r2SCAN gives B on Si's site next to C on N's site in β-Si3N4 in P63/m (charge 0, on the N site with 3 Si at 1.73 Å) a N Bader charge (one atom, 3.7 Å from the defect center) of -2.31 e, a N Bader charge (one atom, 4.9 Å from the defect center) of -2.31 e and a N Bader charge (one atom, 5.1 Å from the defect center) of -2.31 e.